isolated slab with 8 metal-atom layers built from bulk P42/nmc Hf<sub>0.5</sub>Zr<sub>0.5</sub>O<sub>2</sub> in the (110) orientation, planes indexed in a 3.6 × 3.6 × 5.2 Å lattice, alternating hafnium and zirconium planes, 2 F replacing oxygen at each of 2 site(s) per 26 Å² per face
functional: LDA on r²SCAN+rVV10 geometries
remark: not checked against measurements
parent-crystal ΔE vs. bulk monoclinic (P21/c): 84.7 meV per cation

(0001) surface of β-Si<sub>3</sub>N<sub>4</sub> bearing 6.0 NH<sub>2</sub> and 6.0 NH per square nanometer, band of the antisymmetric deformation of CH3 bonded to C (mixed with the antisymmetric deformation of CH3 bonded to N; scissor of CH2 bonded to C and N; 7 modes per cell) at the reacting site after the step N-H* + Hf(NEtMe)4 → N-Hf(NEtMe)3* + HNEtMe, in-plane cell area of 1.5 nm²
functional: DFT (PBEsol)
remark: not checked against measurements; the product may have lower forms; rough, from few k-points
in-plane IR intensity per cell (x + y): 48 km/mol

gaseous InMe(CH2SiMe3), name: methyl(trimethylsilylmethyl)indium
functional: ωB97M-V//ωB97X-D3(BJ)
remark: not checked against measurements
adiabatic EA: 1.46 eV

a 3-atom Co cluster on bare θ-TaN(0001), ending in Ta, lowest form found, unreacted with the surface
functional: RPBE
remark: the same calculation in r2SCAN+rVV10 missed its lab check; its magnetic state differs between methods
average adatom–adatom binding energy per atom of the cluster, isolated-adatom reference (positive = attractive): -0.04 eV
binding energy of one atom to the rest of the adsorbed cluster, relative to an isolated adatom (positive if bound): -0.04 eV
energy per metal atom referenced to the bulk phase of the metal: -0.04 eV
per-atom atomization energy of the supported cluster, to free atoms and the bare surface: 4.39 eV

clean (100) surface of TiN, reaction MoF6 → MoF5* + F* at a full inhibitor layer of 3-hexyne (bound by hexyne → C6H9* + ½ H2; 2.8 per nm²), 1.78 nm² periodic slab, gas held at 10 Pa
functional: transition-state theory on r²SCAN+rVV10
remark: not checked against measurements; its electronic state is in doubt; no saddle was found; the product can fall back, so it assumes a further step that takes 1 s; the products lie above the transition state; with estimated vibrations
log10 of the site-normalised net rate (s⁻¹) at 250 °C, parallel reactions not considered: -2.9
log10 of the site-normalised net rate (s⁻¹) at 400 °C, parallel reactions not considered: -2.3
log10 of the site-normalised net rate (s⁻¹) at 550 °C, parallel reactions not considered: -1.9

gaseous RuOF
functional: PBE0-D3(BJ)
remark: a ground state's spin is unsure
distance from the Ru center to the coordinated F atom: 1.829 Å
distance from the Ru center to the coordinated O atom: 1.612 Å
intrinsic atomic orbital charge of the central Ru atom: 0.93 e
q(Ru) from Bader analysis, central atom: 1.27 e

gas-phase oxidative addition IrCp + Si2H6 → Ir(SiH3)2Cp
functional: ωB97X-D3(BJ)
Hirshfeld atomic charge q(Ir) in the product: 0.07 e

bare m-ZrO<sub>2</sub>(-111) surface, etch step *Zr + *OH + HBr(g) → *Zr-Br + H2O(g) (HBr turning OH into H2O; once the site has reacted with 1 HBr), surface area of 1.33 nm² per cell
functional: RPBE//r²SCAN+rVV10
remark: not checked against measurements; other bonds change too
energy of reaction at the most favorable site found, from isolated reactants to desorbed products: -0.24 eV

atomic Br adsorbed on bare Mo(110), coverage 0.89 per nm²
functional: RPBE
remark: the same calculation in r2SCAN+rVV10 missed its lab check
binding energy to the surface (negative if bound): -3.49 eV
binding energy relative to ½ Br<sub>2</sub> (negative = more stable than ½ Br<sub>2</sub>): -2.37 eV

amorphous In-Ga-Zn oxide (In:Ga:Zn = 3:1:1), In atom (neighbours O at 2.11, 2.16, 2.17, 2.17, 2.22 and 2.35 Å; nearest metal Zn at 2.95 Å; 3.39 Å from the defect) at an O vacancy holding one H (charge 0; as H on metal; the missing O was bonded to 3 In and 1 Ga; nearest metals Ga at 1.6 Å, In at 2.3 Å, In at 2.5 Å, In at 3.6 Å and Ga at 3.8 Å)
functional: DFT (r2SCAN)
remark: a learned potential made the glass; it may ionize in a larger cell; this form is never the stable one in HSE06
integrated s spin density within the atom's PAW sphere: 0.004 electrons
p-orbital spin population in the atom's PAW sphere: 0.004 electrons
atomic d spin population ρ<sub>d</sub> within the PAW radius: 0.002 electrons

GaP, migration of the O interstitial, path: the lowest for long-range travel, charge 0
functional: DFT (r2SCAN)
remark: not checked against measurements
lowest eigenvalue of the saddle-point elastic dipole tensor relative to the orientation-averaged ground state (positive for lattice expansion): -3.5 eV
middle eigenvalue of ΔP = P<sub>saddle</sub> − ⟨P<sub>ground</sub> state⟩, with ⟨ ⟩ the average over orientations (positive for lattice expansion): 0.5 eV
maximum eigenvalue of the elastic dipole difference P<sub>saddle</sub> − ⟨P<sub>gs</sub>⟩, with ⟨ ⟩ the average over orientations (positive = expansive): 1.8 eV

the gas-phase dissociative ionization e⁻ + TeCl(OiPr) → TeCl + OiPr⁺ (rearranged) + 2 e⁻
functional: CCSD(T)//ωB97X-D3(BJ)
remark: not checked against measurements
0 K thermochemical limit for the reaction: 8.07 eV

Ge-doped wurtzite GaN with Ge on 18.8% of cation sites and charge-compensating vacancies on 6.25% of cation sites, fully relaxed, single Ga<sub>36</sub>Ge<sub>9</sub>N<sub>48</sub> SQS
functional: DFT (PBEsol)
remark: not checked against measurements
piezoelectric coupling coefficient k<sub>t</sub>^2: 1.6 %

perovskite CaTiO3 with 1 Ca for Ti and 1 O vacancy in 8 formula units, lowest arrangement found, stress-free, space group P1, pseudocubic axes a ≤ b ≤ c
functional: PBEsol on r²SCAN+rVV10 geometries
remark: this method missed its lab check
ion-clamped dielectric constant in the a direction: 5.50
ion-clamped dielectric constant along b: 5.33
ε<sub>∞</sub> along c: 5.42

Al adatom on Al-terminated D513 Ni2Al3(10-10), bulk-truncated surface, most stable termination
functional: DFT (r2SCAN)
remark: not checked against measurements
effective formation energy with chemical potentials set by the stoichiometric bulk crystal at 300 °C: 0.23 eV

polar orthorhombic (space group No. 29) ZrO<sub>2</sub> co-substituted with Gd (6.25% of cation sites) and Ga (6.25% of cation sites) plus compensating O-site vacancies (3.12% of O sites), zero stress, single Zr<sub>28</sub>Gd<sub>2</sub>Ga<sub>2</sub>O<sub>62</sub> SQS, single domain, axis 1 ∥ long axis, axis 3 ∥ P (fluorite reference)
functional: r²SCAN+rVV10
remark: functionals disagree widely
electronic (clamped-ion) part of the piezoelectric coefficient e33: 0.54 C/m2
internal-strain contribution to the piezoelectric constant e33: -1.53 C/m2

Cu atom dissolved interstitially in amorphous MgSiO<sub>3</sub>, net charge +1, mean of the cells
functional: PBEsol on r²SCAN geometries
remark: not checked against measurements; a learned potential made the glass
migration barrier over 10 Å from the lowest-energy site: 1.75 eV

rutile GeO2 (P42/mnm), Zn on Ge's site, in its lowest form at each charge
functional: HSEsol
remark: not checked against measurements
relaxation volume of the defect with charge -1, electron chemical potential at the VBM: 5.2 Å^3
ΔV<sub>rel</sub> (q = -1, E<sub>F</sub> = E<sub>C</sub>): -3.1 Å^3

AlN(0001), with NH2 on three in four of the top Al atoms and NH3 on the rest, reaction Ru(cymene)(chd) → Ru(cymene)* + chd (Ru(cymene)(chd) = (1,3-cyclohexadiene)(p-cymene)ruthenium), 1.00 nm² cell, gas at 10 Pa
functional: transition-state theory on optB88-vdW//r²SCAN+rVV10
remark: r2SCAN+rVV10 missed its lab check on sticking probabilities; a lower path may exist; an upper limit; crowded by its periodic images; from a constrained structure, not a true saddle; the polar slab has an unscreened field; with estimated vibrations
log10 of the site-normalised net rate (s⁻¹) at 150 °C, parallel reactions not considered: -21.8
log10 of the site-normalised net rate (s⁻¹) at 250 °C, parallel reactions not considered: -18.1
log10 of the site-normalised net rate (s⁻¹) at 350 °C, parallel reactions not considered: -15.5
log10 of the site-normalised net rate (s⁻¹) at 450 °C, parallel reactions not considered: -13.6

Ir(100) with one Ir atom 1.8 Å below the surface replaced by F
functional: BEEF-vdW on rescaled rev-vdW-DF2 geometries
remark: the same calculation in rev-vdW-DF2 missed its lab check on pure metals; the real surface reconstructs, unlike this one
ΔE for host + HF(g) → host with F replacing one Ir + ½ H<sub>2</sub>(g) + Ir(s): 4.35 eV
energy change on moving the impurity to this site from an equivalent site 3.8 Å below the surface: 0.01 eV

β-ZrF4(100), reaction ZrI2* + F* + SiI4(g) → ZrI3* + SiFI3(g) at a top Zr atom (originally bonded to 6 F), 1.54 nm² cell
functional: ωB97M-V//r²SCAN+rVV10
remark: not checked against measurements
ΔE of ligand uptake: 0.78 eV

a-Zr<sub>2</sub>Al<sub>2</sub>O<sub>7</sub>, reaction Al-O + NH3 → Al-NH2 + H-O of one molecule with one Al-O bond, scission of one typical 1.96 Å bond, first shell of attacked Al: 5 O, of departing O: 1 Al + 2 Zr, O-centered angles involving this bond 102° and 139°
functional: r²SCAN on r²SCAN+rVV10 geometries
remark: not checked against measurements; a learned potential made the glass; other bonds change too; the search is unsure in glasses with a metal
relative energy ΔE of the reactant complex (free gas + empty glass = 0): 1.47 eV

GaSb (F-43m), P on Sb's site at the intrinsic stacking fault on (111), charge 0
functional: HSE06 on r²SCAN geometries
remark: not checked against measurements
segregation energy at the site closest to the fault plane (negative = bound): 0.023 eV
minimum segregation energy among sites near the fault, negative if attractive: 0.003 eV

alpha-Al<sub>2</sub>O<sub>3</sub>, vacancy–Mg complex (V<sub>Al</sub>–Mg<sub>Al</sub>), charge -1, spin 1/2, about C1 symmetry, nucleus: O with 3 Al at 1.86 to 1.92 Å, with the most spin
functional: PBEsol on HSE06 geometries
remark: the ground state is unsure
isotropic ¹⁷O hyperfine constant A<sub>iso</sub>: -26.5 MHz
A<sub>dip</sub>(¹⁷O) (A∥ = A<sub>iso</sub> + 2A_dip): -88.4 MHz
¹⁷O quadrupolar coupling constant C<sub>Q</sub>: -8.37 MHz
N↑ − N↓ in the atom's Voronoi cell: 0.572 electrons

β-Ga<sub>2</sub>O<sub>3</sub> (C2/m) with 4.17% Ce occupancy of the Ga sublattice (N_Ce = 1.6×10²¹ cm⁻³), periodic array of neutral dopants, site beside 6 O, at the undoped r2SCAN lattice, site symmetry m
functional: DFT (r2SCAN)
remark: not checked against measurements; dopant states pin the Fermi level, so the carrier count is an estimate
Δ<sub>SOC</sub>(E<sub>F</sub> − E<sub>C</sub>) for the undoped host with rigid bands at the same electron concentration n: 0.000 eV

OH-terminated a-MoO<sub>3</sub> (4.1 OH/nm²) as a model for molybdenum native oxide, reaction H2 → H* + H*, A = 1.46 nm² per cell
functional: ωB97M-V//r²SCAN+rVV10
remark: r2SCAN+rVV10 missed its lab check on barriers; one patch of a glass that a learned potential made
activation barrier relative to the adsorbed state: 1.72 eV
apparent activation energy relative to the separated reactants: 1.60 eV

dissociation of adsorbed CCN into adsorbed CN and adsorbed atomic carbon on the Si-terminated (111) surface of C54 TiSi<sub>2</sub>
functional: r²SCAN+rVV10//rev-vdW-DF2
remark: the same calculation in rev-vdW-DF2 missed its lab check; the surface itself rearranges
activation energy from the adsorbed reactant: 1.00 eV

tetragonal PbTiO<sub>3</sub>(001) thin film (space group P4mm) with palladium (001) top and bottom electrodes shorted together, 17 cation planes thick, ending in PbO, fcc Pd strained to fit the film, abrupt single-domain model
functional: r²SCAN+rVV10
remark: not checked against measurements
ratio of the out-of-plane polarization in the middle of the film to that of the bulk: 89 %

substitutional W on one Si site 5.6 Å below the Si-terminated ZrSi<sub>2</sub>(021) surface, axes c < a < b, W relaxes off the site
functional: r²SCAN+rVV10 on rescaled rev-vdW-DF2 geometries
remark: the same calculation in rev-vdW-DF2 missed its lab check on pure metals
E<sub>f</sub>(W_Si) with respect to solid W and Si: 2.57 eV

an isolated pair of neutral Li and Rh atoms, lowest electronic state found, classical scattering by the repulsive part of the potential, by centre-of-mass energy
functional: scalar-relativistic CCSD(T)
remark: not checked against measurements
transport cross-section σ<sub>tr</sub> at E = 100 eV: 1.86 Å²
transport cross-section σ<sub>tr</sub> at E = 300 eV: 1.00 Å²
transport cross-section σ<sub>tr</sub> at E = 1000 eV: 0.444 Å²
transport cross-section σ<sub>tr</sub> at E = 3000 eV: 0.175 Å²

GaAs (F-43m) with Sn on 3.7% of the Ga sites (8.1×10²⁰ cm⁻³), periodic array of neutral dopants, at the undoped r2SCAN lattice, no spin-orbit coupling
functional: LAK on r²SCAN geometries
remark: not checked against measurements
doped-to-undoped band velocity ratio at the Fermi surface, corrected for supercell band folding: 0.98
band-unfolding weight on the Fermi surface: 90 %
projection of the band onto Sn atoms at the Fermi surface: 9.1 %
projection of the pristine host band onto the atom the dopant replaces, at the Fermi surface: 2.3 %

W, vacancy–Ge complex (V<sub>W</sub>–Ge<sub>W</sub>), in the most stable geometry along its diffusion pathway
functional: DFT (r2SCAN)
remark: the same calculation in PBEsol missed its lab check
V<sub>rel</sub>: -6.8 Å^3